DFT results

DFT (r2SCAN) predicts that MgCuAu₂ [P4/mmm, tetragonal] has a real permittivity ε′ at 633 nm of -11 and an ε2 at 633 nm of 7.6.